According to GGA-PBEsol, a (100)-oriented slab of MoFePtNi (film thickness ~7 Å) has a density of states N(E) averaged over approximately E_F ± 0.2 eV of 1.033 states/eV per atom, a spin polarisation near the Fermi level of -16.00 % and a maximum atom-resolved spin moment of 2.666 μ_B.
At the r²SCAN level, a neutral As vacancy (4-fold site) in Al3B3P4As2 (space group P3m1) (48-atom cell) shows a net spin magnetization integrated over the cell of 1 μ_B and a maximum atom-resolved spin moment of 0.350 μ_B.
According to HISS, the (100) surface plane of tetragonal MgLaSn (space group P4/nmm, #129) (13.8 Å thick film) has a work function φ of 3.5 eV.
At the revTPSS level, a Ne_{i}^0 center in hexagonal Hf3N (space group P6322, #182) (24-atom supercell, Hf-rich conditions) (remark: doubtful: it includes the strain energy of another functional's geometry) shows a ΔE_f of 4.8 eV.